Simulation summary

* YHf2Au7 (P4/nmm), (110) surface: r²SCAN work function 4.3 eV